Simulation summary

Task: estimate the r2SCAN meta-GGA result for a Hg dopant on an Al site (HgAl) in MoRuAl [No. 107] (substituted fraction x = 1/9).
Answer: lattice parameter a 2.970 Å, unit-cell edge length c 9.839 Å, mean dopant–neighbour distance over the 14 closest atoms 2.879 Å and ΔV/V (per-atom volumes) 2.020 %